Calculated properties

## Sr9PN5 (No. 8)
PBE0 results
formation energy referenced to the C2/m phases of Sr3N2 and Sr3P2: 29.33 meV/atom